N12 run on Ga7AsSb6 (Imm2, orthorhombic), Ge-for-Ga substitution (site 3 of 4), 1 in 14 finished: calculated energy separation between the highest filled and lowest empty states = 0.000 eV
HSE06 hybrid DFT run on CrGaSe3 (Cc), Ti substituting for Cr, 1 in 6 finished: calculated energy separation between the highest filled and lowest empty states = 1.266 eV, net spin magnetic moment per cell = 16 μB, highest spin moment of any atom = 3.163 μB
HSE06 hybrid DFT run on In3Ga3As4Sb2 (Pmm2, orthorhombic), neutral antisite Sb on the Ga sublattice (site 3 of 3), 24-atom cell finished: calculated energy separation between the highest filled and lowest empty states = 0.000 eV
DFT (PBEsol) run on BaYAgSSe2 (Cmcm, orthorhombic), Sb-for-Se substitution, 1 in 12 finished: calculated energy separation between the highest filled and lowest empty states = 0.000 eV